{"compound": "Cu2NiGeO4", "space_group": "Fmm2", "method": "r2SCAN+U", "logarithmic volume derivative of the magnetic moment": -0.08, "bulk modulus [GPa]": 124}
{"compound": "Ti3Co2Pt", "space_group": "P4/mmm", "method": "DFT (r2SCAN)", "logarithmic volume derivative of the magnetic moment": 1.35, "bulk modulus [GPa]": 174}
{"compound": "GaV2Te4", "space_group": "C2/m", "method": "r2SCAN+rVV10", "logarithmic volume derivative of the magnetic moment": 0.25, "bulk modulus [GPa]": 45.2}
{"compound": "CaPtRhO6", "space_group": "P-31c", "method": "DFT (r2SCAN)", "logarithmic volume derivative of the magnetic moment": 0.01, "bulk modulus [GPa]": 96.6}
{"compound": "Sc2Fe3Ge4", "space_group": "Fmmm", "method": "DFT (r2SCAN)", "logarithmic volume derivative of the magnetic moment": 0.91, "bulk modulus [GPa]": 103}
{"compound": "LiEu3O4", "space_group": "Pnma", "method": "DFT (r2SCAN)", "logarithmic volume derivative of the magnetic moment": 0.00, "bulk modulus [GPa]": 99.3}
{"compound": "Ca3BiO6", "space_group": "R-3", "method": "DFT (r2SCAN)", "logarithmic volume derivative of the magnetic moment": 0.11, "bulk modulus [GPa]": 97.0}
{"compound": "TiPdAu6", "space_group": "C2/m", "method": "DFT (r2SCAN)", "logarithmic volume derivative of the magnetic moment": 7.79, "bulk modulus [GPa]": 158}